DFT results

When In incorporated on the Al sublattice in α-Al<sub>2</sub>O<sub>3</sub> (R-3c) (charge +1, spin 1/2, about C1 symmetry, nucleus: Al with 6 O at 1.82 to 2.00 Å, 1.86 Å from the atom with the most spin) is calculated with r2SCAN on HSE06 geometries, the quadrupole coupling constant C<sub>Q</sub>(²⁷Al) is -3.00 MHz and the site spin magnetisation (Voronoi-cell integration) is -0.007 electrons.
When an O atom (bonded to 4 In at 2.10 to 2.27 Å) in amorphous In-Ga-Zn oxide (In:Ga:Zn = 3:1:2) (defect-free, quenched sample 7) is calculated with HSE06 on r2SCAN geometries (remark: such values missed their lab check; a learned potential made the glass), the ¹⁷O quadrupole coupling C_Q (eQV_zz/h) is 2.32 MHz.
When a C atom (in C6H18N3Sn; bonded to 3 H and N; C-N 1.47 Å; one of 5 alike) of reacted Sn(NMe2)4 (split into C6H18N3Sn (on Ru) and C2H6N (on Ru)) on Ru(0001) slab with an ordered (2×2) overlayer of O adatoms in threefold hcp positions (¼ monolayer) (θ = 0.99 nm⁻²) is calculated with r2SCAN+rVV10 (remark: other products may be lower), the shortest C-H bond distance is 1.09 Å, the longest C–H bond length is 1.10 Å and the vertical position with respect to the top non-H surface atom prior to adsorption is 1.8 Å.
We ran HSE06 on r2SCAN geometries on a Ga atom (bonded to 5 O at 1.83 to 2.34 Å) in amorphous In-Ga-Zn-O (In:Ga:Zn = 1:3:2) (undefected host, quenched structure no. 4) (remark: such values missed their lab check; a learned potential made the glass) and found that its ⁷¹Ga quadrupole coupling constant (C_Q) is 23.1 MHz.
We ran RPBE//rev-vdW-DF2 on MoO2I adsorbed on Si-terminated Mo3Si(110) (remark: the same calculation in rev-vdW-DF2 missed its lab check) and found that its adsorption energy (negative values indicate binding) is -3.11 eV and its formation energy w.r.t. Mo(s) + HI(g) + H<sub>2</sub>O(g) + H<sub>2</sub>(g) is -1.85 eV.
We ran DFT-LDA on polar orthorhombic (Pca21) HfO2 with Ce on 6.25% of the cation sites, with the dopants filling adjacent cation planes in turn, normal to the polar phase's c axis (stress-free, Hf30Ce2O64 cell, single domain, axis 1 the long one and 3 along the polarization as counted from fluorite) (remark: not checked against measurements) and found that its piezoelectric tensor component d<sub>33</sub> is -3.0 pm/V, its piezoelectric tensor component d<sub>31</sub> is -1.2 pm/V, its piezoelectric tensor component d<sub>32</sub> is -1.9 pm/V, its piezoelectric tensor component d<sub>15</sub> is -1.2 pm/V, its piezoelectric tensor component d<sub>24</sub> is 7.6 pm/V and its substrate-clamped piezoelectric response d33,f along c is -4.14 pm/V.
When A15 Mo3Ge (Pm-3n) (r2SCAN structure) is calculated with HSE06 + Boltzmann transport with a constant mean free path (remark: the same calculation in r2SCAN missed its lab check; the mean Hall coefficient's sign depends on the scattering that is assumed), the normal Hall coefficient at 295 K (low field, negative for n-type conduction) is -0.320 ×10⁻¹⁰ m³/C.
When an S atom (in CH3S; bonded to C, and to 3 Mo of the surface) of reacted MeSH (split into CH3S (on Mo) and H (on Mo)) on bare Mo(110) (coverage 0.89 per nm²) is calculated with PBEsol ΔSCF on r2SCAN+rVV10 geometries (remark: not checked against measurements; other products may be lower), the core-level S 2p3/2 binding-energy shift (relative to S bonded to H and C in gaseous MeSH, after adding the adsorbate-free surface's work function) is -1.81 eV.
We ran CCSD(T)//ωB97X-D3(BJ) on the production of NH<sub>2</sub>⁻ plus AlH<sub>2</sub> by dissociative attachment of a free electron to vapor-phase AlH<sub>2</sub>(NH<sub>2</sub>) (remark: not checked against measurements) and found that its thermochemical threshold at 0 K is 3.95 eV.
When gaseous MoBr2 (name: molybdenum dibromide) is calculated with CCSD(T)//ωB97X-D3(BJ) (remark: not checked against measurements), the IP_vert is 8.53 eV, the adiabatic ionization potential is 8.42 eV, the EA (vertical) is 1.98 eV, the EA_adiab is 2.68 eV and the negative-ion vertical detachment energy is 2.87 eV.
We ran HISS on an O vacancy near the interface of amorphous Al<sub>2</sub>O<sub>3</sub> on bixbyite In<sub>2</sub>O<sub>3</sub>(001) (depth in a-Al<sub>2</sub>O<sub>3</sub> = 1.9 Å, relative to interface 1) (remark: one site in one model; shallow levels aren't counted; includes a wider rearrangement of the stack; a lower structure may be missing) and found that its thermodynamically stable charge state for all Fermi levels in the gap of bixbyite In<sub>2</sub>O<sub>3</sub> is 2 e.
We ran RPBE//rev-vdW-DF2 on Ti(cyclo[CCHCHCHCH]) adsorbed on Si/Ti-terminated C54-TiSi2(131) (axes a < b < c) (remark: the same calculation in rev-vdW-DF2 missed its lab check) and found that its ΔE<sub>f</sub> (vs. Ti(s), CH<sub>4</sub>(g), H<sub>2</sub>(g)) is 5.54 eV.
When HCl adsorbed on F-terminated Si(100)-(2×1) with one F per dimer atom (molecular adsorption, coverage 0.85 nm⁻²) is calculated with RPBE-D3//r2SCAN+rVV10 (remark: not checked against measurements), the E<sub>ads</sub> (negative for stable adsorption) is -0.10 eV.
When an In atom (with a share of the trapped electrons; neighbours O at 2.18, 2.25, 2.32 and 2.45 Å; nearest metal Zn at 2.91 Å; 2.85 Å from the defect) at an O vacancy holding one H (charge -1; as H on metal; the missing O was bonded to 1 In, 1 Ga and 2 Zn; nearest metals Ga at 1.9 Å, Zn at 2.0 Å, Zn at 2.3 Å, In at 2.9 Å and Zn at 3.5 Å) in amorphous In-Ga-Zn-O (In:Ga:Zn = 1:3:6) is calculated with r2SCAN meta-GGA (remark: a learned potential made the glass; it may ionize in a larger cell; metals trap two of the electrons, and in HSE06 such forms are almost never as stable as charge +1), the number of s electrons gained within the atom's sphere on introducing the defect is 0.26.
When the etch step *NiBr + *Br → NiBr2(g) (the Ni is an adatom, and takes Br from the terrace) on NiAl(110) with 1.1 Br per square nanometre adsorbed on its terrace (0.92 nm² supercell) is calculated with rev-vdW-DF2//r2SCAN+rVV10 (remark: not checked against measurements; the open-shell product is less sure), the ΔE<sub>r</sub> for forming the separated products is 2.99 eV, the ΔE<sub>des</sub> of the gaseous product is 2.99 eV and the product desorption energy from the most stable adsorption geometry found is 3.13 eV.
When an O–O defect pair (O<sub>i</sub>–O<sub>i</sub>) in monoclinic HfZrO<sub>4</sub> (Pc) (polar orthorhombic phase, Hf and Zr in alternate (001) planes, charge -1, spin 1/2, about C1 symmetry, nucleus: Zr with 9 O at 2.04 to 2.82 Å, 2.1 Å from the atom with the most spin) is calculated with HSE06 hybrid DFT (remark: this charge is never the stable one; the isotropic part is numerically unsure by about 3 MHz; the isotropic part lacks core polarization), the isotropic ⁹¹Zr HFCC is 15.3 MHz.
When an unsupported (110) nanosheet comprising 5 cationic layers of c-HfO<sub>2</sub> (Fm-3m) (clean surface, symmetry-constrained) is calculated with PBEsol on r2SCAN+rVV10 geometries (remark: not checked against measurements), the bulk energy of the parent phase with respect to monoclinic P21/c bulk is 203.4 meV per cation.
When tetragonal (P42/nmc) HfO2 with Mg on 3.12% of the cation sites and compensating vacancies on 1.56% of the O sites (clamped to the polar phase's (001) plane at 0% biaxial strain, in its own lowest orientation, one quasi-random Hf31MgO63 cell) is calculated with DFT-LDA (remark: not checked against measurements; the tetragonal cell is distorted, and is tetragonal only on average), the one third of the trace of the optical dielectric tensor is 5.08.
We ran B2GP-PLYP-D3(BJ)//ωB97X-D3(BJ) on the gas-phase dissociative ionization e⁻ + IF3 → IF2 + F⁺ + 2 e⁻ (remark: not checked against measurements) and found that its thermochemical threshold at 0 K is 20.26 eV.
When tetragonal NaAlGe (P4/nmm) (DFT-r2SCAN optimised crystal structure) is calculated with PBEsol + Boltzmann transport with a constant mean free path (remark: not checked against measurements), the relative resistivity change in a transverse magnetic field (orbital effect, averaged over three axes, B times mean free path of 100 T nm) is 5.7 %, the relative resistivity change in a transverse magnetic field (orbital effect, averaged over three axes, B times mean free path of 1000 T nm) is 140 %, the longitudinal Lorentz-force magnetoresistance Δρ/ρ<sub>0</sub> (three-axis mean, B × mean free path = 100 T nm) is 1.6 % and the longitudinal Lorentz-force magnetoresistance Δρ/ρ<sub>0</sub> (three-axis mean, B × mean free path = 1000 T nm) is 16 %.
When the 8-formula-unit anatase TiO<sub>2</sub> cell containing 1 Zn_Ti and 1 oxygen vacancy (V_O) (lowest in energy of the configurations sampled, Cm structure relaxed to zero stress, undistorted anatase axes a ≤ b) is calculated with DFT (PBEsol) (remark: not checked against measurements; an anion lies between two sites, so this means little; includes local shifts around the defects), the site-averaged Ti polar displacement δ<sub>a</sub> is 0.000 Å, the mean Ti polar displacement along the b axis is 0.021 Å and the mean polar off-centring of titanium along the c axis is 0.009 Å.
We ran LAK on r2SCAN geometries on an O atom (bonded to 1 In, 1 Ga and 1 Zn; 3.70 Å from the defect) at an O vacancy (charge +2; the missing O was bonded to 1 In, 1 Ga and 1 Zn; nearest metals Ga at 2.1 Å, In at 2.4 Å, Zn at 2.4 Å, Zn at 2.8 Å and In at 3.2 Å) in amorphous InGaZnO4 of low density (5.24 g/cm³) (remark: such values missed their lab check; a learned potential made the glass) and found that its ¹⁷O quadrupole coupling C_Q (eQV_zz/h) is 4.66 MHz.
When a Cu self-adatom on Cu(100) with 25 at.% Ga in the outermost layer is calculated with r2SCAN+rVV10 (remark: not checked against measurements; the added element's arrangement is assumed), the minimum activation energy for surface diffusion by hopping is 0.602 eV and the surface exchange barrier is 0.568 eV.
We ran r2SCAN+rVV10 on the 6-cation-layer free-standing (10-10) slab of hexagonal wurtzite ZnO (P63mc) ((2×1) surface cell of 34 Å², 5 H<sub>2</sub>O adsorbed per side) (remark: not checked against measurements; some molecules are loosely bound and turn easily; sensitive to the arrangement of H; the k-mesh can miss a band edge) and found that its electron affinity (EA) based on the bulk conduction band edge, averaged over the top and bottom surfaces is 5.14 eV.